Simulation summary

zirconium silicate in I4₁/amd, tetragonal, K incorporated on the Si sublattice; DD-RSH-CAM; shortest K–O separation, defect charge 0: 2.30 Å; off-center distance of the K dopant, charge state 0: 1.08 Å; shortest K–O separation, defect charge -1: 2.28 Å; off-center distance of the K dopant, charge state -1: 0.90 Å; shortest K–O separation, defect charge -3: 2.18 Å; off-center distance of the K dopant, charge state -3: 1.00 Å
tetragonal PbTiO3 in P4mm, K on Pb's site; HSE06; shortest K–O separation, defect charge -1: 2.75 Å; off-center distance of the K dopant, charge state -1: 0.29 Å
YAG (YAG) in Ia3̄d, cubic, K incorporated on the Al sublattice, at the 16a Wyckoff position with 6 O nearest neighbours, average distance 1.92 Å; HSE06 (remark: this charge state isn't settled); shortest K–O separation, defect charge -2: 2.36 Å; off-center distance of the K dopant, charge state -2: 0.00 Å